{"formula": "Sc15W16MoN48", "sg": "P1", "xc": "r²SCANh", "volume [Å³ per atom]": 11.5}